First-principles data

crystal; symmetry; case; theory; remark; surface energy [J/m2]
MgSc2Pd3 (10-10) surface; P-3m1, No. 164; thickness t = 7.9 Å; MACE-MPA-0 (machine-learned potential); -; 1.23
GaAl3P2As2; P3m1; (11-20) surface, 3.9 Å film; HISS; doubtful: it includes the strain energy of another functional's geometry; 0.71